DD-PBE0 on HSE06 geometries predicts that Sb on Si's site next to Zn on Si's site in diamond cubic Si [Fd-3m] (charge 0, spin 1/2, about Cs symmetry, nucleus: Sb with 3 Si at 2.54 Å and 1 Zn at 2.57 Å, part of the defect, 3.91 Å from the atom with the most spin) (remark: probably depends on the cell's size; the isotropic part lacks core polarization) has an A_iso(¹²¹Sb) of -43.5 MHz and a ¹²¹Sb dipolar hyperfine coupling T (A∥ = a_iso + 2T) of 5.46 MHz.